Calculated properties

ordered Cd$_{0.25}$Hg$_{0.25}$Zn$_{0.5}$S$_{0.75}$Se$_{0.25}$ [Cm, no. 8] / PBEsol / aggregate compressional wave velocity V$_{P}$: 4.105 km/s / v$_{t}$ (polycrystal): 1.989 km/s / Θ$_{D}$ (elastic): 234.8 K
Po$_{2}$Bi$_{2}$Se [R$\bar{3}$m, no. 166], neutral Po-on-Se antisite, 35-atom cell / HISS / calculated largest eigenvalue gap in the neighborhood of the Fermi level: 0.408 eV / calculated HOMO-LUMO energy gap ΔE$_{HL}$: 0.408 eV
NbCo3Al2 [P4/mmm] / r2SCAN+rVV10 / formation energy from the elements: -0.4 eV/atom
SnWO$_{5}$ [C2, no. 5] / GW (G₀W₀@r2SCAN) / calculated largest eigenvalue gap in the neighborhood of the Fermi level: 4.006 eV / calculated HOMO-LUMO energy gap ΔE$_{HL}$: 4.006 eV